Simulation summary

AuPt₂Y₃ (space group P4/mmm, No. 123) was studied in r2SCAN, where its reflectivity for light of wavelength 450 nm equals 30 %, its reflectivity for light of wavelength 550 nm equals 41 %, its reflectivity for light of wavelength 633 nm equals 52 % and its reflectivity for light of wavelength 650 nm equals 53 %. Within r2SCAN, Ir₃Rh₃V₂ (space group Pm, No. 6) is found to have a reflectivity for light of wavelength 450 nm of 72 %, a reflectivity for light of wavelength 550 nm of 70 %, a reflectivity for light of wavelength 633 nm of 68 % and a reflectivity for light of wavelength 650 nm of 68 %. Within r2SCAN, Ge₄Ir₃PdY₂ (space group P4̄m2, No. 115) is found to have a reflectivity for light of wavelength 450 nm of 40 %, a reflectivity for light of wavelength 550 nm of 50 %, a reflectivity for light of wavelength 633 nm of 56 % and a reflectivity for light of wavelength 650 nm of 58 %. Au₂GeMg₄ (space group R3̄m, No. 166) was studied in r2SCAN, where its reflectivity for light of wavelength 450 nm equals 76 %, its reflectivity for light of wavelength 550 nm equals 71 %, its reflectivity for light of wavelength 633 nm equals 67 % and its reflectivity for light of wavelength 650 nm equals 67 %. CuSe₂Zn (space group R3m, No. 160) was studied in r2SCAN, where its reflectivity for light of wavelength 450 nm equals 10 %, its reflectivity for light of wavelength 550 nm equals 4 %, its reflectivity for light of wavelength 633 nm equals 12 % and its reflectivity for light of wavelength 650 nm equals 28 %. Within r2SCAN, CuNb₂Pt₉ (space group P4/mmm, No. 123) is found to have a reflectivity for light of wavelength 450 nm of 62 %, a reflectivity for light of wavelength 550 nm of 65 %, a reflectivity for light of wavelength 633 nm of 63 % and a reflectivity for light of wavelength 650 nm of 63 %. S₅SiY₅ (space group C2/m, No. 12) was studied in r2SCAN, where its reflectivity for light of wavelength 450 nm equals 20 %, its reflectivity for light of wavelength 550 nm equals 22 %, its reflectivity for light of wavelength 633 nm equals 27 % and its reflectivity for light of wavelength 650 nm equals 27 %. Within r2SCAN, Ba₂InMg₄Si₃ (space group P4̄m2, No. 115) is found to have a reflectivity for light of wavelength 450 nm of 49 %, a reflectivity for light of wavelength 550 nm of 44 %, a reflectivity for light of wavelength 633 nm of 39 % and a reflectivity for light of wavelength 650 nm of 39 %.